{"formula": "tetragonal Co4 Ge6 Mo1 W1", "sg": "I4/mmm", "xc": "AM05", "remark": "doubtful: it includes the strain energy of another functional's geometry", "E_form [eV per atom]": 0.0}
{"formula": "cubic Hf-Ni-Zn compound HfNiZn2", "sg": "F-43m", "xc": "HSE", "E_form [eV per atom]": -0.3}
{"formula": "rhombohedral Cd4 Se1 Sn1 Te4", "sg": "R3m", "xc": "r²SCAN", "E_form [eV per atom]": -0.5}
{"formula": "Cd4Se3Te", "sg": "R3m", "xc": "GGA-PBEsol", "E_form [eV per atom]": -0.5}